Calculations on CoH10As4O16 (P-1, #2) with r2SCAN+U+rVV10 yield an energy above the hull (EAH) of 16 meV per atom and a ρ_calc of 3.28 g/cm^3. Calculations on RhLa2NaO6 (P2_1/c, #14) with r2SCAN yield an energy above the hull (EAH) of 0.0 meV per atom, an energy of cohesion of 5.61 eV/atom and a ρ_calc of 6.27 g/cm^3. Calculations on Y3Si2S8At (C2/c, #15) with r2SCAN yield an energy above the hull (EAH) of 26 meV per atom, a ρ_calc of 4.10 g/cm^3 and a ΔE_f with SOC of -1.573 eV/atom. Calculations on KRaEuWO6 (F-43m) with r2SCAN yield an energy above the hull (EAH) of 1 meV per atom, an energy of cohesion of 5.71 eV/atom, a ρ_calc of 7.62 g/cm^3 and a ΔE_f with SOC of -2.759 eV/atom.